Computed values

At the r2SCAN level, Ba7Ir12B12 [R-3m] shows a Ba 5p electron count per atom (filled states) of 6.0, a centre of gravity of the occupied Ba 5p states with respect to the Fermi energy of -13.72 eV, an Ir 5d electron count per atom (filled states) of 8.0, a centre of gravity of the occupied Ir 5d states with respect to the Fermi energy of -3.37 eV, a B 2p electron count per atom (filled states) of 2.6 and a centre of gravity of the occupied B 2p states with respect to the Fermi energy of -4.15 eV.
According to r2SCAN+U, NiTaO$_{4}$ [P2/c, monoclinic] has an electron density-of-states effective mass of 1.3 m0, an effective density of states in the conduction band at 300 K of 3.7e+19 per cm³, an energy offset of the next same-spin conduction band of 0.36 eV, an opposite-spin CB edge relative to the overall CB minimum of 1.90 eV, a m$_{h}$* of 2.8 m0 and a hole density-of-states effective mass of 2.6 m0.
At the r2SCAN level, YMg$_{3}$P$_{3}$ [P6$_{3}$/mmc, hexagonal] shows a volume of 22.2 Å³/atom.
At the r2SCAN level, Sc$_{2}$GaAl$_{3}$ [Fmmm, orthorhombic] shows a formation energy per atom of -0.54 eV/atom.
At the r2SCAN level, La$_{2}$Ir [P4$_{2}$/mnm, tetragonal] shows a La 5d partial density of states at the Fermi level per eV per La atom of 0.80, a La 4f partial density of states at the Fermi level per eV per La atom of 0.074 and an Ir 5d partial density of states at the Fermi level per eV per Ir atom of 0.10.
According to r2SCAN+U, kotoite-type Ni$_{3}$(BO$_{3}$)$_{2}$ has a Pugh's ratio B/G of 2.03, a speed of sound (longitudinal) of 7.57 km s⁻¹, a S-wave velocity V$_{S}$ of 4.13 km s⁻¹, a mean sound velocity v$_{m}$ of 4.60 km s⁻¹, a Debye temperature (Θ$_{D}$) of 656 K and a glass limit of κ$_{lat}$ of 2.0 W/m·K.
At the r2SCAN level, Y3Mg3C [Fd-3m] shows a density of states at the Fermi energy of 0.84 per eV per atom.
According to r2SCAN, Pt$_{8}$Si$_{2}$B [C2/m, monoclinic] has a Pt 5d electron count per atom (filled states) of 8.9, a centre of gravity of the occupied Pt 5d states with respect to the Fermi energy of -3.69 eV, a Si 3p electron count per atom (filled states) of 2.7, a centre of gravity of the occupied Si 3p states with respect to the Fermi energy of -5.65 eV, a B 2p electron count per atom (filled states) of 2.5 and a centre of gravity of the occupied B 2p states with respect to the Fermi energy of -5.39 eV.